Formula & Space group & experiment & Theory & Remark & Energy of formation [eV per atom] \\
\hline
rhombohedral diantimony trisulfide (Sb2S3) & #167 & Sb2S3 (Pnma): formation enthalpy -141.8 kJ/mol (298 K) & DFT (PBEsol) & doubtful: it relaxed to a cell whose proportions differ from the given one's by over 8% & -0.21 \\
orthorhombic SrPbCuO2F2 & #63 & - & HSE06 hybrid DFT & - & -2.01 \\
orthorhombic Cd3Zn2S4Se & #44 & - & PET-MAD-S 1.6 (machine-learned potential) & - & -0.68 \\
monoclinic MgHg2Zn3Se6 & #8 & - & DFT-LDA & doubtful: it includes the strain energy of another functional's geometry & -0.57 \\
orthorhombic Ba3Sr3Zn2CdGe3 & #44 & - & DFT (PBEsol) & - & -0.41 \\
orthorhombic K2SnHfSe4 & #74 & - & r2SCAN meta-GGA & - & -1.26 \\
orthorhombic KInS & #63 & - & vdW-DF & doubtful: it includes the strain energy of another functional's geometry & -0.96 \\
tetragonal La2Pd4Sn3Si & #115 & - & DFT (PBEsol) & - & -0.84 \\